- a-SiO2 surface, OH coverage 4.1 nm⁻², reaction O-SiH2(NEt2)* → O-SiH2(NHEt)* + CH2=CH2 (alkene elimination; following O-H* + SiH2(NEt2)2 → O-SiH2(NEt2)* + HNEt2; the grafted Si is bonded to one O of the surface), 1.45 nm² cell: rev-vdW-DF2//r2SCAN+rVV10 (remark: not checked against measurements; one patch of a glass that a learned potential made) reaction energy ΔE_r to the isolated products 0.99 eV, best-site reaction energy, products separated 0.90 eV, reaction energy ΔE before by-product desorption, products adsorbed 0.93 eV, product desorption energy 0.06 eV
- ordered In0.125Al0.875N in #8, substitutional Hf impurity at the Al site (Hf_Al), an ordered alloy, on the 4b site with 4 N neighbours at a mean 1.89 Å: hybrid DFT (HSE06) (remark: a lower state may be missing; this method missed its lab check on levels) zero-phonon energy for hole capture at a centre of charge 0 4.38 eV, reorganization energy for hole capture by the q = 0 defect 0.98 eV, average vibrational quantum for hole capture by a center of charge 0 67 meV, Huang–Rhys factor (lower bound) for hole capture in the 0 charge state 14.6, classical barrier for nonradiative hole capture in charge state 0 2.97 eV, luminescence band maximum for radiative capture of a hole by the defect with charge 0 3.41 eV
- the gas-phase dissociation ZnCl(OPh)⁻ → Zn(OPh)⁻ + Cl: ωB97M-V//ωB97X-D3(BJ) (remark: not checked against measurements) 0 K dissociation energy 3.35 eV
- gas-phase dissociation CF3COMe → CF3C(O)CH2 + H, parent molecule: 1,1,1-trifluoroacetone: r2SCAN-D4//ωB97X-D3(BJ) (remark: not checked against measurements) D_0 3.83 eV